- α-cristobalite SiO₂(101) terminated by 4.9 non-geminal single silanol groups per nm², reaction O-Si(nPr)Cl2* + H2O + H2O → O-Si(nPr)Cl(OH)* + HCl + H2O (co-reactant's ligand exchange; following O-H* + Si(nPr)Cl3 → O-Si(nPr)Cl2* + HCl; the grafted Si is bonded to one O of the surface), 1.63 nm² cell: r2SCAN+rVV10 (remark: not checked against measurements) E_coads of both molecules before reaction, negative = bound -1.27 eV, reaction energy ΔE, separated reactants → separated products -0.25 eV, energy of the separated products relative to the separated reactants, at the best site found -0.37 eV, reaction energy to the adsorbed product state, referenced to the separated reactants, before desorption -1.12 eV, E_des (both gaseous products together) 0.88 eV